* TaNb4VN6 in P-6, #174, [1-100] axis strained by +2%, remaining dimensions unchanged: r²SCAN computed E_gap 0.0 eV